Calculated properties

With PET-OMAD-S (machine-learned potential), we obtain for tetragonal Pb₃Sn₂SeTe₄ (I4/mmm) (remark: without LO-TO splitting) a maximum zone-center phonon frequency (no LO-TO splitting) of 112 cm^-1. Calculations on a neutral W vacancy defect in tetragonal WPdNi₆ (P4/mmm) (simulation box of 32 atoms) with r2SCAN yield a D(E) averaged from about 0.4 eV below to about 0.4 eV above E_F of 1.014 states/eV per atom, a near-E_F spin polarization of -47.97 %, a total spin magnetic moment of the cell of 8.953 μB and a maximum local spin moment of 0.688 μB. With PBEsol, we obtain for a neutral C vacancy (next to 4 Al) in Al4Ta2C5 (C2/m) (33-atom cell) a D(E) averaged from about 0.4 eV below to about 0.4 eV above E_F of 0.138 states/eV per atom. With PET-OMat-S (machine-learned potential), we obtain for monoclinic Mg₂ZnCdS₄ (Cm) a formation energy from the elements of -1.07 eV per atom. Calculations on the (100) surface of In4AlP5 (I-4m2) (6.1 Å film) with HSE06 yield a surface energy γ of 0.78 J m-2. Calculations on a Sb substitutional on Ge (next to 2 Ge and 2 Sn) in monoclinic Sn₅Ge₅Si₂ (Pm) (1 in every 10 substituted) with PET-OMAD-S (machine-learned potential) yield a ΔE_sub of 0.25 eV. Calculations on a neutral Te vacancy defect (site 1 of 3) in monoclinic TaW₃S₅Te₃ (Pm) (simulation box of 24 atoms) with LDA yield a D(E) averaged from about 0.4 eV below to about 0.4 eV above E_F of 0.394 states/eV per atom. Calculations on a (100) thin film of MgRuGa (ca. 10 Å thick, in the ordered crystal's own setting) with N12 yield a D(E) averaged from about 0.2 eV below to about 0.2 eV above E_F of 0.592 states/eV per atom. Calculations on the (110) surface of orthorhombic Mg₂YNi (Cmcm) (film thickness 11.1 Å) with SevenNet-l3i5 (machine-learned potential) yield a surface energy γ of 0.86 J m-2. With r2SCAN, we obtain for the (001) surface of W2Mo (Cmcm) (6.7 Å film) a work function Φ of 4.86 eV. With PBEsol, we obtain for a neutral N vacancy (next to 4 Al) in AlBN2 (P-4m2) (32-atom cell) a calculated widest gap in the density of states around E_F of 1.663 eV and a calculated energy gap between occupied and unoccupied states of 0.325 eV. Calculations on the (100) surface of tetragonal ScAuAg (P4/nmm) (film thickness 7.0 Å) with optB88-vdW yield a calculated energy gap of 0.00 eV. Calculations on the (0001) surface of rhombohedral MgCrO₃ (R-3) (film thickness 9.1 Å) with LDA yield a D(E) averaged from about 0.2 eV below to about 0.2 eV above E_F of 0.522 states/eV per atom, a near-E_F spin polarization of 100 % and a maximum local spin moment of 2.255 μB. With r2SCAN, we obtain for Ni substituting for Cu in SrAuCuSi2 (I-4m2) (1 in 5) a ΔE_sub of -0.21 eV. With OFR2, we obtain for rhombohedral Ta₅Nb (R-3m) a formation energy from the elements of 0.12 eV per atom. Calculations on orthorhombic NbPtGe (Pnma) with PBEsol yield a mean atomic volume of 15.7 Å³ per atom. With r2SCAN+D3(BJ), we obtain for the (110) surface of tetragonal Ge₃Si (I-42d) (H-capped slab of thickness 4.0 Å) a CBM depth below vacuum of 2.65 eV. With HSE06, we obtain for the (100) surface of CuIn2AsS2 (I-4m2) (4.1 Å film) a calculated E_g (direct) of 1.768 eV. Calculations on a neutral C vacancy defect (site 4 of 4) in tetragonal HfTa₅C₆ (P4/mmm) (48-atom host supercell, chemical potentials taken from the elemental phases) with BEEF-vdW (remark: doubtful: it includes the strain energy of another functional's geometry) yield an E_form of 0.57 eV. With SG4, we obtain for the (110) surface of tetragonal Zr₄NbPd₃ (P4/mmm) (film thickness 12.0 Å) a work function Φ of 3.77 eV. Calculations on orthorhombic MnGa₃ (Fmmm) with r2SCAN yield a D(E) averaged from about 0.4 eV below to about 0.4 eV above E_F of 0.401 states/eV per atom, a near-E_F spin polarization of -11.33 %, an arithmetic mean of the Voigt and Reuss shear moduli of 26.56 GPa, an E_VRH of 70.39 GPa, a maximum local spin moment of 3.696 μB and a S-wave velocity of the polycrystalline material of 1.933 km/s. Calculations on the (110) surface of tetragonal Sc₄ZrPd₅ (P4/mmm) (film thickness 4.6 Å) with MACE-MPA-0 (machine-learned potential) yield a surface energy γ of 1.08 J m-2. With r2SCAN, we obtain for tetragonal SrAgZnSi₂ (I-4m2) a D(E) averaged from about 0.4 eV below to about 0.4 eV above E_F of 0.216 states/eV per atom. Calculations on the (11-20) surface of hexagonal Nb₄GeC₂Sb (P-6m2) (film thickness 8.2 Å) with HSE06 (remark: doubtful: it includes the strain energy of another functional's geometry) yield a surface energy γ of 2.25 J m-2. With PBEsol, we obtain for a Ti substitutional on Ta (next to 4 As and 2 P) in triclinic Ta₃Nb₃AsP₅ (P1) (1 in every 12 substituted) a calculated energy gap between occupied and unoccupied states of 0.000 eV. Calculations on the (110) surface of TiVRhGa (F-43m) (10.8 Å film) with r2SCAN+D3(BJ)-ATM yield a magnetization M of 0.75 μB per atom. With r2SCAN, we obtain for a Cd substitutional on Pd (next to 6 Al and 7 Pd) in orthorhombic Pd₅Al₃ (Pbam) (10% Cd-doped) a D(E) averaged from about 0.4 eV below to about 0.4 eV above E_F of 0.335 states/eV per atom. With LDA, we obtain for the (001) surface of cubic CaInF₆ (Fm-3m) (film thickness 8.6 Å) a D(E) averaged from about 0.2 eV below to about 0.2 eV above E_F of 2.056 states/eV per atom. With AM05, we obtain for a Zn substitutional on Ag in tetragonal LaAg₂Al₂ (I4/mmm) (1 in every 10 substituted) a D(E) averaged from about 0.4 eV below to about 0.4 eV above E_F of 0.599 states/eV per atom. Calculations on orthorhombic Fr₄Pd₂SbAs (Amm2) with r2SCAN yield an a of 7.215 Å, a lattice constant b of 11.79 Å, a lattice constant c of 7.841 Å, a theoretical density of 6.481 g/cm^3, a ⟨d_NN⟩ of 3.047 Å and a mean nearest-neighbour (NN) distance of arsenic for a coordination number of 2 of 2.377 Å. Calculations on rhombohedral Sr₂ScBiO₆ (R-3) with SCAN+rVV10 yield an electron effective mass of 0.62 m_e. Calculations on tetragonal Zr₂Ir₂CoNiAl₂ (P-4m2) with GAM yield a mean atomic volume of 15.3 Å³ per atom.